## Ac2Ge2Te (R-3m)
r2SCAN+rVV10 results
ΔEf: -1.21 eV per atom

## CrF6In3 (R-3)
r2SCAN+U results
bulk modulus: 25 GPa

## AlFe5Si4 (P4/mmm)
r2SCAN results
magnetization M: 0.00 Bohr magnetons per atom

## HgLu3N (Pm-3m)
r2SCAN results
shear modulus G: 86 GPa
Young's modulus (Y): 204 GPa

## Ti3CN2 (P-3m1)
r2SCAN results
bulk modulus: 285 GPa

## CaMgSi (calcium magnesium silicide) (P4/nmm)
r2SCAN results
αV/3 at 300 K (r2SCAN, full QHA): 16.1 10⁻⁶/K
r²SCAN fraction of the positive part of CTE(300 K) compensated by modes with γi < 0: 0.00 %
lowest principal thermal expansivity at 300 K from r²SCAN: 12.6 10⁻⁶/K
largest principal thermal expansion coefficient at 300 K calculated with r2SCAN: 16.4 10⁻⁶/K

## (11-22) Ge3Hf5 surface (P63/mcm)
r2SCAN results
work function Φ: 3.84 eV

## Mg6VO8 (Fm-3m)
G₀W₀@HSE06 results
smallest direct QP gap between same-spin bands from one-shot GW on HSE06: 3.74 eV
CBM exchange splitting (G0W0, HSE06 starting point): 0.56 eV
bandgap from single-shot GW on top of HSE06: 3.74 eV
valence band edge spin splitting (HSE06+G0W0): 2.07 eV

## carlfriesite (CaO8Te3)
HSE06 results
calculated min. direct gap: 3.77 eV

## Ga3O7V (R3m)
r2SCAN results
volume: 11.9 Å³/atom

## Hf3InN (Cmcm)
r2SCAN results
crystallographic density Dx: 12.47 g cm⁻³
formation energy with respect to competing phases: -32 meV/atom
E_coh: 6.22 eV per atom
density of states at the Fermi energy: 0.41 per eV per atom

## Ge3SeTe2 (P-3m1)
r2SCAN+rVV10 results
calculated band gap Eg: 0.15 eV